Calculated properties

[HSE06 on r2SCAN+rVV10 geometries] (001) SrTiO3/SrHfO3 perovskite SL, period of 3 + 1 cation planes, relaxed to zero stress (remark: not checked against measurements): energy measured from the phase-separated perovskites 0.75 SrTiO3 + 0.25 SrHfO3 = 46.5 meV per formula unit